Calculated properties

wurtzite zinc oxide, Ag_Zn–Al_Zn center, charge 0, atom: Ag with 4 O at 2.24 to 2.37 Å, part of the defect by HSE06 ΔSCF on r2SCAN geometries (remark: such values missed their lab check, which had only other elements) -> Ag 3d core-level binding energy shift relative to substitutional Ag on the Zn site in charge state -1 0.54 eV